1. wurtzite AlN in P63mc, Be on Al's site next to Ti on Al's site, charge +1, spin 1/2, about Cs symmetry, nucleus: Al with 4 N at 1.87 to 1.90 Å, 1.89 Å from the atom with the most spin, mean of 2 alike: PBEsol on HSE06 geometries (remark: the isotropic part lacks core polarization) isotropic hyperfine parameter a for ²⁷Al -21.6 MHz, ²⁷Al anisotropic hyperfine constant b (A∥ = a + 2b) 0.78 MHz